At the PBEsol level, the band of the skeletal bend at CH bonded to two C and O (mixed with the skeletal bend at Al bonded to C and three O; rock of CH3 bonded to C; one mode per cell) at the reacting site after the step O-SiMe3* + AlMe2(OiPr) → O-AlMe(OiPr)* + SiMe4 (earlier: SiMe3(NMe2) binds at O-H and loses NMe2 as HNMe2) on Q³ α-cristobalite SiO₂(101) surface (4.9 SiOH nm⁻²) (1.6 nm² cell) (remark: not checked against measurements; the product may have lower forms) shows an infrared intensity (per cell, field normal to the surface) of 2.6 km/mol.